{"formula": "aspartic acid", "sg": "P21, No. 4", "xc": "r2SCAN+rVV10", "electron mass (at 18° from c) [m_e]": 2.9, "electron mass (along b) [m_e]": 3.0, "electron mass (at 18° from the normal to the bc plane) [m_e]": 10}
{"formula": "Cs2Tl2CaCl6", "sg": "C2/m, No. 12", "xc": "HSE06", "calculated least direct gap [eV]": 4.90, "calculated band gap with spin-orbit coupling [eV]": 4.56, "calculated least direct gap with spin-orbit coupling [eV]": 4.63}
{"formula": "RhZn2Al6", "sg": "P-62m, No. 189", "xc": "r2SCAN", "mean Bader charge (Rh) [e]": -3.82, "mean Bader charge (Zn) [e]": -1.67, "mean Bader charge (Al) [e]": 1.19}
{"formula": "Zr4CuGa", "sg": "I422", "xc": "r2SCAN", "remark": "metallic, and in good metals electrons carry most of the heat", "electronic thermal conductivity by Wiedemann Franz at 300 K [W/(m K)]": 7.4, "bulk over shear modulus": 3.09, "longitudinal sound speed [km/s]": 4.80, "transverse sound speed [km/s]": 2.28, "mean sound speed [km/s]": 2.56, "Debye temperature [K]": 283, "minimum lattice thermal conductivity [W/(m K)]": 0.72}
{"formula": "Na2Ba2UO2S4", "sg": "P-1, No. 2", "xc": "r2SCAN", "mean Bader basin volume (Na) [Å³]": 9.6, "mean Bader basin volume (Ba) [Å³]": 26.4, "mean Bader basin volume (U) [Å³]": 16.1, "mean Bader basin volume (O) [Å³]": 15.3, "mean Bader basin volume (S) [Å³]": 34.7}
{"formula": "CoPt2Ge4", "sg": "C2/m, No. 12", "xc": "r2SCAN", "bulk modulus [GPa]": 136}
{"formula": "ZrMoSi", "sg": "Pmmn", "xc": "r2SCAN", "mean Bader charge (Zr) [e]": 1.35, "mean Bader charge (Mo) [e]": 0.04, "mean Bader charge (Si) [e]": -1.39}
{"formula": "C2H9N5O7", "sg": "P-1, No. 2", "xc": "r2SCAN+rVV10", "elastic constant (C45) [GPa]": 5.7, "elastic constant (C46) [GPa]": -2.9, "elastic constant (C56) [GPa]": 0.5}
{"formula": "NbNiRuPt", "sg": "Pmmm, No. 47", "xc": "r2SCAN", "resistivity times mean free path along worst axis [×10⁻¹⁶ Ω m²]": 22.3, "spin polarisation of current [%]": -27}
{"formula": "KLiPaTe3", "sg": "Cmcm, No. 63", "xc": "r2SCAN+rVV10 shifted to the HSE06 gap", "refractive index at 589 nm (along a)": 2.63, "refractive index at 589 nm (along b)": 2.39, "refractive index at 589 nm (along c)": 2.56}
{"formula": "Sc2InSn3", "sg": "I41/amd", "xc": "r2SCAN", "formation energy [eV per atom]": -0.49}
{"formula": "Cr2Pd9In", "sg": "P4/mmm, No. 123", "xc": "r2SCAN", "states at the Fermi level [per eV per atom]": 1.04}
{"formula": "YbRu2O6", "sg": "P-31m, No. 162", "xc": "r2SCAN", "electron mass (in the ab plane) [m_e]": 4.3, "electron mass (along c) [m_e]": 8.1}
{"formula": "ZrPd5Al", "sg": "P4/mmm, No. 123", "xc": "r2SCAN", "mean Bader basin volume (Zr) [Å³]": 12.5, "mean Bader basin volume (Pd) [Å³]": 18.8, "mean Bader basin volume (Al) [Å³]": 5.7}
{"formula": "K3UO2F5", "sg": "I41/a", "xc": "r2SCAN", "mean Bader charge (K) [e]": 0.90, "mean Bader charge (U) [e]": 3.18, "mean Bader charge (O) [e]": -0.99, "mean Bader charge (F) [e]": -0.78}
{"formula": "CsK4CuAs2", "sg": "P63/mmc, No. 194", "xc": "r2SCAN+SOC", "valence spin splitting [meV]": 0.00, "valence spin splitting coefficient α [eV Å]": 0.00, "conduction spin splitting [meV]": 0.00, "conduction spin splitting coefficient α [eV Å]": 0.00}
{"formula": "RbCdSnBr5", "sg": "C2/c", "xc": "r2SCAN+rVV10", "nearest neighbours (Cd–Br) [Å]": 2.60, "nearest neighbours (Sn–Br) [Å]": 2.86, "nearest neighbours (Rb–Br) [Å]": 3.36}
{"formula": "Ca3RhGe3", "sg": "Cmcm, No. 63", "xc": "r2SCAN", "electrons per atom (filled shells, Rh 4d)": 8.5, "band centre from the Fermi level (filled shells, Rh 4d) [eV]": -2.20, "electrons per atom (filled shells, Ge 4s)": 1.5, "band centre from the Fermi level (filled shells, Ge 4s) [eV]": -8.42, "electrons per atom (filled shells, Ge 4p)": 3.5, "band centre from the Fermi level (filled shells, Ge 4p) [eV]": -2.33}
{"formula": "Rb2MnZrSe4", "sg": "Fddd, No. 70", "xc": "r2SCAN+rVV10", "calculated least direct gap [eV]": 1.91}
{"formula": "HfCu2P2", "sg": "P-3m1, No. 164", "xc": "r2SCAN", "quadrupole coupling size (Cu) [MHz]": 3.62, "highest NQR line (Cu) [MHz]": 1.81, "field gradient Vzz (P) [×10²¹ V/m²]": 0.57, "field gradient's asymmetry (P)": 0.00}
{"formula": "Ba2Sb2O5", "sg": "P21/c, No. 14", "xc": "r2SCAN", "electron effective mass [electron masses]": 0.62}
{"formula": "Zr10Sn3Sb3", "sg": "P-62m, No. 189", "xc": "r2SCAN", "mean Bader charge (Zr) [e]": 1.05, "mean Bader charge (Sn) [e]": -1.74, "mean Bader charge (Sb) [e]": -1.77}
{"formula": "LaPd2ZnGa", "sg": "I-4m2, No. 119", "xc": "r2SCAN", "states at the Fermi level [per eV per atom]": 0.54}
{"formula": "C26H6F10N2", "sg": "P-1, No. 2", "xc": "r2SCAN+rVV10", "mean Bader charge (C) [e]": 0.33, "mean Bader charge (H) [e]": 0.09, "mean Bader charge (N) [e]": -1.27, "mean Bader charge (F) [e]": -0.67}